With DFT-HSE06, we obtain for CsKCAs2 [#12] (4 + 4 superlattice) a mean distance from K to its nearest neighbour of 3.059 Å and a mean distance from Cs to its nearest neighbour of 3.347 Å.